First-principles data

- the gas-phase ion-pair formation e⁻ + CrBr → Cr⁺ + Br⁻ + e⁻: CCSD(T)//ωB97X-D3(BJ) (remark: not checked against measurements) minimum energy thermochemically required for the reaction at 0 K 6.83 eV
- β-Ga2O3(010) slab with a fluorinated surface holding 11.6 F per nm², top Ga atom (originally bonded to 3 F and 2 O), 1.37 nm² surface cell: r²SCAN+rVV10 (remark: the surface is metastable, as it has a lower form) Bader net atomic charge (NAC) of Ga 2.11 e, minimum Ga-surface bond length 1.85 angstrom
- Si(100)-p(2×2) (clean, buckled dimers), Cl atom (in C2H6ClSi; bonded to Si) of reacted SiMe2Cl2 (split into C2H6ClSi (on Si) and Cl (on Si)), at a coverage of 0.85/nm²: HSE06 ΔSCF on r²SCAN+rVV10 geometries (remark: its lab check passed, but had no case like this; other products may be lower) Cl 2p3/2 core-electron binding energy (CEBE) from the adsorbate-free substrate's vacuum level on a scale anchored to one measured line 204.38 eV
- the gas-phase reaction cyclo[CH2CH2CH2CH2CH2CH2CHCH] → cyclo[CH2CH2CH2CHCHCH2CHCH] + H2: optB88-vdW//PBE0-D3(BJ) (remark: not checked against measurements) reaction enthalpy ΔrH at T = 298 K 93.4 kJ/mol
- CH2CHCH2-precovered Rh(111) (3.0 CH2CHCH2 per nm²) with adsorbed OH, surface cell area 1.01 nm²: rev-vdW-DF2 (remark: this method missed its lab check on clean surfaces) reaction energy of formation from gaseous H2O and gaseous H2 0.05 eV, shift in adsorption energy vs. the clean surface (positive if weaker) 0.07 eV
- hydroxylated monoclinic ZrO2(-111), with 4.5 bridging OH per nm², reaction O-H* + Ru(tmm)(CO)3 → O-Ru(CO)3(tmm·H)* (Ru(tmm)(CO)3 = tricarbonyl(trimethylenemethane)ruthenium) at a full inhibitor layer of (dimethylamino)trimethylsilane (bound by SiMe3(NMe2) + H* → SiC3H9* + C2H7N; 3.0 per nm²), less one molecule per cell,, 1.33 nm² cell: r²SCAN+rVV10 dTS(H–C), reacting atoms 1.36 angstrom, dTS(Ru–O), reacting atoms 2.09 angstrom, dTS(O–H), reacting atoms 1.23 angstrom, dTS(Ru–C), reacting atoms 3.26 angstrom
- amorphous ternary oxide containing indium and gallium in a mole ratio of 1 to 1, In atom (neighbours O at 2.05, 2.09, 2.13, 2.18 and 2.20 Å; nearest metal In at 3.35 Å; 4.28 Å from the defect) at an O vacancy (charge +1; the missing O was bonded to 3 Ga; nearest metals Ga at 2.0 Å, Ga at 2.0 Å, Ga at 2.4 Å, In at 3.4 Å and Ga at 3.7 Å): HSE06 on r²SCAN geometries (remark: not checked against measurements; a learned potential made the glass; it may ionize in a larger cell; this method's Ga and In couplings were 30 to 70% too small in two measured radicals; the isotropic part lacks core polarization; this form is never the stable one in HSE06) Fermi contact term for ¹¹⁵In 66.0 MHz, ¹¹⁵In HFCC (smallest-magnitude principal component) 65.3 MHz, A_mid(¹¹⁵In) (hyperfine principal value of intermediate magnitude) 65.5 MHz, largest-magnitude principal value of the ¹¹⁵In hyperfine tensor 67.3 MHz
- splitting of Co(CH2CHCH2)(CO)* into Co(CO)* and CH2CHCH2* on the CoSi2(111) surface with silicon as the outermost layer: harmonic transition-state theory on r²SCAN+rVV10//rev-vdW-DF2 (remark: the same calculation in rev-vdW-DF2 missed its lab check on barriers) log10 of the forward rate constant in s⁻¹ at 200 °C 6.5, log10 of the forward rate constant in s⁻¹ at 300 °C 7.9, log10 of the forward rate constant in s⁻¹ at 400 °C 8.8, lg(k_rev/s⁻¹) at 300 °C, site-normalised, unit coverages 3.1
- wurtzite zinc oxide, H atom occupying an O lattice site (H_O), in the q = +1 charge state: r²SCAN (remark: rough, as an atom is too loosely held to be harmonic) H–Zn stretching force constant for the 3 nearest Zn neighbors -0.4 eV/Å², k_stretch(H–Zn) for the 4th nearest Zn -0.8 eV/Å²
- InGaZnO4 in a low-density amorphous state at 5.24 g/cm³, O atom (bonded to 1 In, 1 Ga and 1 Zn; 3.28 Å from the defect) at an O vacancy holding one H (charge -1; as H on metal; the missing O was bonded to 1 In, 1 Ga and 1 Zn; nearest metals Zn at 1.5 Å, Ga at 1.9 Å, In at 2.2 Å, Zn at 2.7 Å and In at 3.1 Å): HSE06 on r²SCAN geometries (remark: such values missed their lab check; a learned potential made the glass; metals trap two of the electrons, and in HSE06 such forms are almost never as stable as charge +1) C_Q(¹⁷O) 5.07 MHz
- w-aluminum nitride, Au atom occupying an Al lattice site (Au_Al): r²SCAN with HSE06 band edges (remark: such peaks were too low in GaN) emission peak energy for radiative hole capture in charge state -2 2.42 eV
- methylated amorphous SiO2 (a model of SiOCH), with 2.8 Si-CH3 and 1.4 OH per nm², reaction O-H* + SiMe3(NHSiMe3) → O-SiMe3* + SiMe3(NH2) (SiMe3(NHSiMe3) = hexamethyldisilazane), 1.45 nm² cell: ωB97M-V//r²SCAN+rVV10 (remark: r2SCAN+rVV10 missed its lab check on barriers; one patch of a glass that a learned potential made; the slab may have a lower form) activation barrier relative to the adsorbed state 0.78 eV, saddle-point energy relative to the isolated reactants -0.22 eV
- amorphous In-Ga-Zn oxide (In:Ga:Zn = 1:1:4), Zn atom (bonded to 4 O at 1.89 to 2.04 Å), defect-free, quenched sample 3: r²SCAN (remark: such values missed their lab check; a learned potential made the glass) ⁶⁷Zn NMR quadrupolar coupling parameter C_Q -24.8 MHz, quadrupolar asymmetry parameter ηQ 0.10
- C (Fd-3m), Al on C's site, net spin 1 μB at charge 0 and 0 μB at charge -1: DD-r²SCAN (remark: such values missed their lab check) Franck–Condon relaxation energy in charge state 0 after a vertical transition from charge state -1 0.21 eV, Huang–Rhys S of the final charge state 0 after a vertical transition at the geometry of charge state -1 1.9, effective phonon frequency ħΩ for charge state 0 in the 0/-1 configuration coordinate diagram 110 meV, Franck–Condon relaxation energy in charge state -1 after a vertical transition from charge state 0 0.26 eV, Huang–Rhys S of the final charge state -1 after a vertical transition at the geometry of charge state 0 2.1, effective phonon frequency ħΩ for charge state -1 in the 0/-1 configuration coordinate diagram 125 meV
- θ-alumina, aluminum–oxygen divacancy (V_Al–V_O), charge +1, spin 1, on the Al site with 4 O at a mean 1.77 Å and the O site with 3 Al at a mean 1.83 Å, about C1 symmetry, nucleus: O with 4 Al at 1.80 to 2.03 Å, 2.63 Å from the atom with the most spin: r²SCAN on HSE06 geometries (remark: in a test radical the isotropic part was over 25% off the all-electron value) isotropic ¹⁷O HFCC -4.12 MHz, A_dip(¹⁷O) (A∥ = A_iso + 2A_dip) -3.25 MHz
- dissociation of adsorbed SiCl3OC(CH3)(CHC(CH3)(O)) into adsorbed acetylacetonate (acac) and adsorbed SiCl3 on the Ni/Si-terminated (111) surface of NiSi, acac: acetylacetonate: r²SCAN+rVV10//rev-vdW-DF2 (remark: not checked against measurements; a lower, chelated state may have been missed) ΔrE for separately adsorbed species -0.97 eV
- oxygen vacancy in an O-excess (1.8 nm⁻²) stack of amorphous SiO2 between Mo(110) electrodes, d = 1.7 Å from the electrode's outermost plane, interface 1, 2 Mo + 1 Si coordination, 8.9×10¹³ cm^-2: r²SCAN (remark: one site in one model; only metastable here; includes a wider rearrangement of the stack; not checked against measurements) defect formation energy at the electrode Fermi level, referenced to O2 molecules 4.49 eV, scavenging energy for moving this site's O to an interstitial site inside the electrode (negative = favourable) 3.52 eV, relocation energy of oxygen from this site to the nearest interface (negative if favorable) 0.36 eV
- hafnium oxide (P21/c, No. 14), baddeleyite, a < b < c, β = 100°, compressive load ∥ [001], other σij = 0: r²SCAN (remark: past the first instability in r2SCAN) strain perpendicular to both the compression axis and [010] at 20% axial shortening 3.5 %, strain perpendicular to both the compression axis and [010] at 22% axial shortening 4.3 %, strain perpendicular to both the compression axis and [010] at 24% axial shortening 5.2 %, strain perpendicular to both the compression axis and [010] at 25% axial shortening 5.7 %, strain perpendicular to both the compression axis and [010] at 25.5% axial shortening 6.0 %
- amorphous multicomponent oxide with In, Ga and Zn cations in a mole ratio of 5:1:6, Ga atom (bonded to 5 O; 3.97 Å from the defect) at an O vacancy holding one H (charge +1; as H on metal; the missing O was bonded to 1 In and 3 Zn; nearest metals Zn at 1.8 Å, In at 2.1 Å, Zn at 2.4 Å, Zn at 2.4 Å and In at 3.6 Å): r²SCAN (remark: not checked against measurements; a learned potential made the glass; without the cell's charged background, about 0.2 eV higher per unit of positive charge; with the core hole its sign may differ) initial-state Ga 1s core-level shift (CLS) from the mean Ga binding energy in the defect-free film 0.06 eV, initial-state Ga 1s core-level shift (CLS) from the same atom's binding energy in the pristine structure 0.02 eV
- bixbyite In2O3 (Ia-3), interstitial N, charge 0, spin 1/2, about C1 symmetry, nucleus: N with 1 O at 1.34 Å and 3 In at 2.13 to 2.40 Å, part of the defect and with the most spin: DD-PBE0 on HSE06 geometries isotropic part of the nitrogen-14 hyperfine tensor 17.5 MHz, nitrogen-14 anisotropic hyperfine parameter (A∥ − a)/2 28.1 MHz, ¹⁴N quadrupole coupling constant e²qQ/h -5.60 MHz, Voronoi atomic spin population ρ 0.545 electrons
- substrate-free Hf0.5Zr0.5O2 film 8 cation layers thick, cut parallel to the (-101) plane of the monoclinic P21/c crystal, Hf and Zr on alternate atomic planes, top and bottom surfaces each with 3 O exchanged for 3 NH per 35 Å² cell: r²SCAN on r²SCAN+rVV10 geometries (remark: not checked against measurements) surface energy γ (mean of both faces, relative to the crystal and free NH3 and H2O at 0 K) 2.92 J m-2, relative energy (references: monoclinic P21/c bulk, free NH3 and free H2O, 0 K) 799.3 meV per cation, E_sub per O replaced by NH (referenced to the clean slab, NH3 consumed, H2O formed, negative if favored) 1.018 eV
- SiBr(CH3)2 adsorbed on Mo(110): rev-vdW-DF2 (remark: some starts fell apart, so it may be short-lived) d_min(Br–Mo), adsorbate Br to surface Mo 2.69 angstrom, d_max(C-Si) within the adsorbate 1.93 angstrom, d(Si–Br) in the adsorbate 2.66 angstrom
- ferroelectric orthorhombic (Pca2_1) HfO2(001) sandwiched between IrAl(110) electrodes under short-circuit conditions, 8 cation monolayers, single-domain state, abrupt contacts to CsCl-type IrAl strained onto the film, P defined relative to centrosymmetric cubic fluorite: PBEsol on r²SCAN+rVV10 geometries (remark: not checked against measurements; sensitive to the k-mesh) out-of-plane electric field Ez inside the film (negative if antiparallel to P) 0.1 MV/cm
- gas-phase reaction Ir(thd)(C2H4)2 → Ir(thd)(C2H4) + C2H4, thd: 2,2,6,6-tetramethyl-3,5-heptanedionato: a collision-limit estimate on ωB97M(2)//PBE0-D3(BJ) (remark: not checked against measurements) log10 of an upper bound on the high-pressure rate constant in s⁻¹ at 200 °C -7.6, log10 of an upper bound on the high-pressure rate constant in s⁻¹ at 300 °C -2.9, log10 of an upper bound on the high-pressure rate constant in s⁻¹ at 400 °C 0.4